isolated neutral Ne–Br atom pair, lowest electronic state found, head-on collision, by centre-of-mass energy by scalar-relativistic MP2 (remark: not checked against measurements) → distance of closest approach (at 1000 eV) 0.4455 Å, distance of closest approach (at 3000 eV) 0.2922 Å